At the r2SCAN ΔSCF on r2SCAN+rVV10 geometries level, a C atom (bonded to H and 2 C; one of 5 alike) of intact adsorbed aniline on clean NiAl(110) slab (at a coverage of 1.08/nm²) (remark: its lab check passed, but had no case like this) shows a BE(C 1s) relative to the Fermi edge with single-line experimental calibration of 284.69 eV.
According to DD-PBE0 + transition-state theory with r2SCAN prefactors, an O vacancy in amorphous Ga-Zn oxide (Ga:Zn = 2:1) (168-atom sample no. 6) (remark: a learned potential made the glass; not checked against measurements; the highest saddle's energy is only estimated) has an effective activation energy of defect diffusion, charge state +2, 100 to 400 °C of 1.20 eV and a log10 of the diffusion prefactor in cm²/s (charge +2, 100 to 400 °C) of -1.7.
According to rev-vdW-DF2, an ordered monolayer of the thiol C12H23F3S (R-SH → RS* + ½ H2, R = 12,12,12-trifluorododecyl) on bare Cu(111) (3.64 molecules per nm², 1 per cell) (remark: without the metal adatoms that real thiolates bind) has a number of gauche dihedrals in the tail chains of 0 per cell, an average number of bonds to the surface of 2 per molecule and an average S–Cu bond length (molecule–surface) of 2.29 Å.
According to rev-vdW-DF2, HCHO adsorbed on Al-terminated γ-TiAl(110) (remark: this method missed its lab check) has a ΔE_ads (negative for stable adsorption) of -2.15 eV and an energy of formation from CH₄(g), H₂O(g) and H₂(g) of 0.19 eV.
At the r2SCAN on HSE06 geometries level, a Cu dopant on a Si site (Cu_Si) in zinc-blende Si₀.₅Ge₀.₅ (an ordered alloy, charge 0, spin 1/2, about Cs symmetry, nucleus: Ge with 4 Si at 2.40 to 2.41 Å, 3.95 Å from the atom with the most spin) (remark: not the lowest state that a search found; not HSE06's ground state; probably depends on the cell's size; a mean over unlike nuclei or directions; sensitive to the k-mesh; rough, as it's sensitive to the k-mesh; the isotropic part lacks core polarization) shows a ⁷³Ge isotropic HF parameter a of -6.84 MHz and an anisotropic ⁷³Ge hyperfine coupling constant b (A∥ = a + 2b) of -1.95 MHz.
According to ωB97X-D3(BJ), gaseous ZrCp2Me⁻ (singlet, anion of: bis(cyclopentadienyl)(methyl)zirconium) (remark: a ground state's spin is unsure) has a charge on the Zr atom from Hirshfeld population analysis (HPA) of 0.26 e, a Hirshfeld fragment charge of each Cp of -0.44 e and a Hirshfeld fragment charge of the CH3 ligand of -0.37 e.
According to B3LYP-D4/C-PCM, the second transition state in the aqueous cleavage of the Si-H bond of Si(SiH3)F2-H (a cluster model of silicon) by water (3 further explicit waters, in pure water, associative path; at this point: Si-H breaks and H transfer) has a Si–H(leaving group) distance of 1.749 Å and an imag. freq. (abs. value) of 681 cm-1.
At the DFT-PBEsol level, cleavage along a (110) plane doped with Ge at Fe sites in cubic Fe in Im-3m, No. 229 (Γ_Ge = 4.55 nm⁻² (1 per 4 primitive 2D cells), cell charge q = 0, cleaved between atomic planes spaced by 1.97 Å) shows a rigid decohesion energy at an opening of 0.25 Å of 0.410 J/m2, a rigid decohesion energy at an opening of 0.45 Å of 1.049 J/m2, a rigid decohesion energy at an opening of 0.53 Å of 1.329 J/m2, a rigid decohesion energy at an opening of 0.65 Å of 1.748 J/m2, a rigid decohesion energy at an opening of 0.9 Å of 2.554 J/m2 and a rigid decohesion energy at an opening of 1.4 Å of 3.719 J/m2.
At the a collision-limit estimate on r2SCAN-D4//PBE0-D3(BJ) level, the gas-phase reaction Cu(acac)(CNMe) → Cu(acac) + CNMe (CNMe: methyl isocyanide, acac: acetylacetonato) (remark: not checked against measurements) shows a common logarithm of an upper bound on the high-pressure-limit rate constant in s⁻¹ at 200 °C of -5.8, a common logarithm of an upper bound on the high-pressure-limit rate constant in s⁻¹ at 300 °C of -1.7 and a common logarithm of an upper bound on the high-pressure-limit rate constant in s⁻¹ at 400 °C of 1.2.
At the r2SCAN+rVV10//rev-vdW-DF2 level, the reaction Ru(tmm)* → Ru(CH2C(CH)CH2)* + H* on Ru(0001) precovered with 11.8 O per nm² (1.02 nm² cell, tmm: trimethylenemethane) (remark: the same calculation in rev-vdW-DF2 missed its lab check on clean surfaces' barriers; the layer rearranges into a higher form than its reference, and a lower one may exist; it binds differently on the clean surface) shows a transition-state energy relative to that on the clean surface, both referenced to the gas phase of 2.60 eV.
According to r2SCAN+rVV10, atomic H adsorbed on W(110), with half a layer of O in threefold hollows (2×1) (coverage 0.88 per nm²) has a Bader charge on the adsorbate (net, positive for electron loss) of -0.43 e, a ΔΦ of 0.03 eV and an absolute Hirshfeld spin moment of the adsorbate of 0.00 Bohr magnetons.
According to rev-vdW-DF2, Magnéli phase Ti₆O₁₁ (remark: has imaginary modes; open d shells are described poorly without a U; only collinear orders in a small cell were searched) has a net magnetisation per formula unit of 0.77 Bohr magnetons and a maximum on-site magnetic moment of 0.25 Bohr magnetons.
At the scalar-relativistic LDA level, the indium–osmium neutral-atom pair in isolation (energies in the center-of-mass system, classical scattering by the repulsive branch of the lowest state identified) (remark: not checked against measurements) shows a transport cross section at 100 eV of 5.43 Å², a transport cross section at 300 eV of 3.56 Å², a transport cross section at 1000 eV of 2.07 Å² and a transport cross section at 3000 eV of 1.18 Å².
According to ωB97M(2)//PBE0-D3(BJ), the gas-phase reaction Mo(CO)5(OH2) → Mo(CO)5 + H2O (remark: this method missed its lab check) has a BDE_298 of 79.0 kJ mol⁻¹.
According to ωB97M-V//ωB97X-D3(BJ), the gas-phase abstraction pathway from SiHCl₃ + CH₃ to SiCl₃ + CH₄ has a ΔH_rxn at 298 K of -50.5 kJ mol⁻¹, a reaction Gibbs energy ΔrG at 100 °C and 1 bar of -49.1 kJ mol⁻¹, a reaction Gibbs energy ΔrG at 200 °C and 1 bar of -48.3 kJ mol⁻¹, a reaction Gibbs energy ΔrG at 300 °C and 1 bar of -47.4 kJ mol⁻¹ and a reaction Gibbs energy ΔrG at 400 °C and 1 bar of -46.3 kJ mol⁻¹.
According to PBE0-D3(BJ) on r2SCAN+rVV10 geometries, the reaction Si-CH3 + HCl → Si-Cl + CH4 of one molecule with one Si-CH3 bond in methyl-terminated OSG (SiCOH) with Me/Si = 1.0 (Si₂₂C₂₂O₃₃H₆₆ cell) (attack on Si bonded to 2 O and 2 C, cleaving one 1.85 Å bond to C that carries 3 H and 1 Si, at 111°, 111° and 113° to that bond, site chosen for low TS energy) (remark: the glass is a bond-switching model) has a calculated zone-center band gap of the bare supercell before adding the molecule of 7.66 eV, a calculated band gap Eg of the simulation cell (Γ point, pre-reactive complex) of 7.73 eV, a calculated zone-center band gap of the transition-state supercell of 6.67 eV and a calculated Γ-point electronic gap of the cell in the reaction's final state of 7.72 eV.
At the PBE0-D3(BJ)//ωB97X-D3(BJ) (ωB97X-V for some structures) level, the product complex (PC) for the ligand exchange WOF₄(g) + AlCl₃(g) → WOClF₃(g) + AlCl₂F(g) (multiplicity = 1) (remark: not checked against measurements) shows a relative enthalpy ΔH at 298 K (isolated reactants taken as zero) of -118.9 kJ mol⁻¹.
According to ωB97M-V//PBE0-D3(BJ), the gas-phase reaction IrCp(C2H4)2 + NH3 → Ir(NH2)(C2H4)2 + CpH (remark: not checked against measurements) has an enthalpy of reaction at 298 K of 226.8 kJ mol⁻¹, a ΔG (298 K, 1 bar) of 216 kJ mol⁻¹, a ΔG (500 K, 1 bar) of 207 kJ mol⁻¹ and a ΔG (700 K, 1 bar) of 199 kJ mol⁻¹.
At the ωB97M-V/SMD//B3LYP-D4 level, Si–N bond cleavage in Si(NH₂)₂F-NHSiH₃ (silicon nitride cluster model) via acid hydrolysis with aqueous H₃O⁺ (extra explicit waters: 4, etchant: 1 M, mechanism: associative) (remark: this method missed its lab check; probably overstates the barrier, as another protonated group would leave first; ωB97M-V's Si-N barriers are far below those from measured etch rates) shows a ΔE‡_elec(gas) contribution to ΔG‡ (25 °C) of 48.0 kJ mol⁻¹, a continuum solvation contribution to the Gibbs energy of activation at 25 °C of 6.6 kJ mol⁻¹, a ΔZPVE term in ΔG‡ (25 °C) of -15.8 kJ mol⁻¹, a thermal enthalpy term ΔH‡_therm of the Gibbs energy of activation at 25 °C of 2.0 kJ mol⁻¹ and a -TΔS term in the Gibbs free energy barrier at 25 °C of -6.4 kJ mol⁻¹.
According to HSE06 ΔSCF, an N atom (bonded to 1 H at 1.00 Å, 1 Al at 1.91 Å and 2 Ga at 1.97 Å; bonded to the added H; 6.4 Å into the Al0.25Ga0.75N from the interface at the Ga face (0001) of GaN) at interstitial H (charge +1; 5.4 Å into the Al0.25Ga0.75N from the interface at the Ga face (0001) of GaN) in a stack of coherently strained Al₀.₂₅Ga₀.₇₅N on GaN(0001) (remark: atoms' shifts narrowly missed their lab check; one small model of the interface; the alloy is an ordered stand-in; includes this model's interface dipole) has a N 1s binding energy shift referenced to the average in the interior of defect-free GaN of 1.27 eV.
According to DFT-PBEsol, tetragonal P42/nmc Hf₀.₅Zr₀.₅O₂ with Cd substituting 6.25% of the cation sites and charge-compensating vacancies on 3.12% of the O sites (fully relaxed Hf₁₅Zr₁₅Cd₂O₆₂ supercell, one special quasi-random structure) (remark: not checked against measurements; the tetragonal cell is distorted, and is tetragonal only on average) has a smallest pseudocubic lattice constant of 5.093 Å, an intermediate-length cell edge in the pseudocubic setting of 5.095 Å and a largest of the three pseudocubic cell lengths of 5.142 Å.
At the HSE06 (relaxed in HSE06) level, an O vacancy in amorphous In-Ga-Zn oxide (In:Ga:Zn = 1:3:2) (168-atom sample no. 7) (remark: a learned potential made the glass; not checked against measurements; the RPA puts such levels lower in energy) shows an EC − ε(+2/0) with each charge state at its lowest-energy site of 0.52 eV.
At the LAK with a full core hole on r2SCAN geometries level, the O atom (of those within 4 Å) whose 1s level changes most at an O vacancy (charge +2) in InGaZnO₄ (amorphous) (remark: such values missed their lab check; a learned potential made the glass; some sites include a lasting rearrangement of the glass) shows a 9-site average of the K-shell photoabsorption threshold Eth of O in a coordination environment of 2 In, 1 Ga and 1 Zn (0.25 Mb crossing, 1 eV smearing, calibrated to the experimental ZnO peak position) of 531.68 eV, an average O K-edge XAS onset for the 6 atoms with 3 In and 1 Ga nearest neighbors (σ_abs = 0.25 Mb, 1 eV broadening, calibrated against the measured peak of ZnO) of 531.67 eV, an average O K-edge XAS onset for the 4 atoms with 3 In and 1 Zn nearest neighbors (σ_abs = 0.25 Mb, 1 eV broadening, calibrated against the measured peak of ZnO) of 531.63 eV, an average O K-edge XAS onset for the 6 atoms with 1 In and 2 Ga nearest neighbors (σ_abs = 0.25 Mb, 1 eV broadening, calibrated against the measured peak of ZnO) of 532.20 eV, a 6-site average of the K-shell photoabsorption threshold Eth of O in a coordination environment of 1 In, 1 Ga and 1 Zn (0.25 Mb crossing, 1 eV smearing, calibrated to the experimental ZnO peak position) of 531.54 eV and a 9-site average of the K-shell photoabsorption threshold Eth of O in a coordination environment of 1 In, 1 Ga and 2 Zn (0.25 Mb crossing, 1 eV smearing, calibrated to the experimental ZnO peak position) of 532.07 eV.
At the rev-vdW-DF2 on r2SCAN+rVV10 geometries level, the reaction Si-O + H2O → Si-OH + H-O of one molecule with one Si-O bond in amorphous phase of CaMgSi₂O₆ (one bond selected for low ETS, r = 1.7 Å, CN(attacked Si) = 5 O, CN(leaving O) = 2 Si, θ(Si–O–Si) = 126°) (remark: barely checked against measurements; a learned potential made the glass; other bonds change too; probably about 0.2 eV too low, to judge by coupled cluster on molecules; the search is unsure in glasses with a metal; includes the molecule's move from another atom, where it may react more easily) shows a barrier height from the molecule's lowest-energy configuration adjacent to the bond of 0.31 eV.